DFT results

the gas-phase dissociation GeMe2(NH2)2 → GeMe(NH2)2 + CH3 was studied in PBE0-D3(BJ)//ωB97X-D3(BJ) (remark: not checked against measurements), where its bond dissociation energy at 0 K equals 3.22 eV.
Sc(NH2)2 → Sc(NH2) + NH2 (gas phase) was studied in ωB97M-V//ωB97X-D3(BJ) (remark: not checked against measurements), where its bond dissociation energy at 0 K equals 3.79 eV.
Within r2SCAN-D4//ωB97X-D3(BJ), the gas-phase dissociation HfCl3(OSiMe3) → HfCl3 + OSiMe3 (remark: not checked against measurements) is found to have a bond dissociation energy at 0 K of 6.02 eV.
Within ωB97M-V//ωB97X-D3(BJ), the reaction TiClBr2(g) → TiBr2(g) + Cl(g) (remark: not checked against measurements) is found to have a bond dissociation energy at 0 K of 4.31 eV.
the gas-phase dissociation Nb(NtBu)(NEt2)3 → Nb(NtBu)(NEt2)2 + NEt2 was studied in B2GP-PLYP-D3(BJ)//ωB97X-D3(BJ) (remark: not checked against measurements), where its bond dissociation energy at 0 K equals 3.76 eV.
the reaction WF4Cl2(g) → WF4Cl(g) + Cl(g) was studied in PBE0-D3(BJ)//ωB97X-D3(BJ) (remark: not checked against measurements), where its bond dissociation energy at 0 K equals 2.96 eV.
the gas-phase dissociation HfF4(SMe2) → HfF4 + Me2S was studied in r2SCAN-D4//ωB97X-D3(BJ) (remark: not checked against measurements), where its bond dissociation energy at 0 K equals 0.78 eV.
Within ωB97M-V//ωB97X-D3(BJ), the reaction SbO2Cl(g) → SbO2(g) + Cl(g) (remark: not checked against measurements) is found to have a bond dissociation energy at 0 K of 2.42 eV.
the gas-phase dissociation Ta(OEt)2 → Ta(OEt) + OEt was studied in PBE0-D3(BJ)//ωB97X-D3(BJ) (remark: not checked against measurements; a ground state's spin is unsure; a structure keeps a stray imaginary mode), where its bond dissociation energy at 0 K equals 5.22 eV.
Within PBE0-D3(BJ)//ωB97X-D3(BJ), the reaction TeOBr(g) → TeBr(g) + O(g) (remark: not checked against measurements) is found to have a bond dissociation energy at 0 K of 3.49 eV.
Within CCSD(T)//ωB97X-D3(BJ), the reaction HfClBr3(g) → HfBr3(g) + Cl(g) (remark: not checked against measurements) is found to have a bond dissociation energy at 0 K of 5.19 eV.
the reaction CH3(g) → CH2(g) + H(g) was studied in r2SCAN-D4//ωB97X-D3(BJ) (remark: not checked against measurements), where its bond dissociation energy at 0 K equals 4.62 eV.
Within ωB97M-V//ωB97X-D3(BJ), the gas-phase dissociation AlCl2(SMe) → AlCl2 + SMe (remark: not checked against measurements) is found to have a bond dissociation energy at 0 K of 3.83 eV.
the gas-phase dissociation SiF3(OiPr) → SiF2(OiPr) + F was studied in PBE0-D3(BJ)//ωB97X-D3(BJ) (remark: not checked against measurements), where its bond dissociation energy at 0 K equals 6.77 eV.
the gas-phase dissociation Hf(NMe2)(OH)3 → Hf(NMe2)(OH)2 + OH was studied in ωB97M-V//ωB97X-D3(BJ) (remark: not checked against measurements), where its bond dissociation energy at 0 K equals 5.66 eV.
Within r2SCAN-D4//ωB97X-D3(BJ), the gas-phase atomization of NbBr to Nb + Br (remark: not checked against measurements; includes a large, rough spin-orbit shift) is found to have a bond dissociation energy at 0 K of 3.91 eV.
Within B2GP-PLYP-D3(BJ)//ωB97X-D3(BJ), the reaction RhF6(g) → RhF5(g) + F(g) (remark: not checked against measurements) is found to have a bond dissociation energy at 0 K of 2.17 eV.
Within ωB97M-V//ωB97X-D3(BJ), the gas-phase dissociation PhCN → C7H4N (SMILES N#Cc1[c]cccc1) + H (parent molecule: benzonitrile) (remark: not checked against measurements) is found to have a bond dissociation energy at 0 K of 4.88 eV.
Within CCSD(T)//ωB97X-D3(BJ), IrH(CO)2 → IrH(CO) + CO (gas phase) (remark: not checked against measurements) is found to have a bond dissociation energy at 0 K of 1.96 eV.
the gas-phase dissociation SiH2(SiMe3) → SiH(SiMe3) + H was studied in B2GP-PLYP-D3(BJ)//ωB97X-D3(BJ) (remark: not checked against measurements), where its bond dissociation energy at 0 K equals 3.13 eV.
Within ωB97M-V//ωB97X-D3(BJ), the gas-phase dissociation Ru(allyl)Cl(CO) → Ru(allyl)(CO) + Cl (remark: not checked against measurements) is found to have a bond dissociation energy at 0 K of 3.89 eV.
Within PBE0-D3(BJ)//ωB97X-D3(BJ), the gas-phase dissociation GeH3(OSiMe3) → GeH2(OSiMe3) + H (remark: not checked against measurements) is found to have a bond dissociation energy at 0 K of 3.38 eV.
Within ωB97M-V//ωB97X-D3(BJ), the gas-phase dissociation Se(SiH3)Cl → Se(SiH3) + Cl (remark: not checked against measurements) is found to have a bond dissociation energy at 0 K of 2.53 eV.
Within r2SCAN-D4//ωB97X-D3(BJ), W(CO)3 → W(CO)2 + CO (gas phase) (remark: not checked against measurements) is found to have a bond dissociation energy at 0 K of 3.05 eV.
Within ωB97M-V//ωB97X-D3(BJ), the reaction SiH2Br2(g) → SiH2Br(g) + Br(g) (remark: not checked against measurements) is found to have a bond dissociation energy at 0 K of 3.91 eV.
Within B2GP-PLYP-D3(BJ)//ωB97X-D3(BJ), the gas-phase dissociation PH2(OiPr) → PH(OiPr) + H (remark: not checked against measurements) is found to have a bond dissociation energy at 0 K of 3.16 eV.
the gas-phase dissociation InH2(SMe) → InH2 + SMe was studied in B2GP-PLYP-D3(BJ)//ωB97X-D3(BJ) (remark: not checked against measurements), where its bond dissociation energy at 0 K equals 3.12 eV.
Within r2SCAN-D4//ωB97X-D3(BJ), the gas-phase dissociation SiFClI → SiFI + Cl (remark: not checked against measurements) is found to have a bond dissociation energy at 0 K of 3.14 eV.
Within PBE0-D3(BJ)//ωB97X-D3(BJ), the gas-phase dissociation RuMeF → RuMe + F (remark: not checked against measurements) is found to have a bond dissociation energy at 0 K of 4.49 eV.
the gas-phase dissociation SiEt(OMe)2 → Si(OMe)2 + C2H5 was studied in r2SCAN-D4//ωB97X-D3(BJ) (remark: not checked against measurements), where its bond dissociation energy at 0 K equals 1.59 eV.
Within PBE0-D3(BJ)//ωB97X-D3(BJ), the reaction SiHI(g) → SiH(g) + I(g) (remark: not checked against measurements) is found to have a bond dissociation energy at 0 K of 3.05 eV.
Within CCSD(T)//ωB97X-D3(BJ), the gas-phase dissociation WOS → WS + O (remark: not checked against measurements; some of this molecule's thresholds have a large triples correction; a ground state's spin is unsure) is found to have a bond dissociation energy at 0 K of 6.95 eV.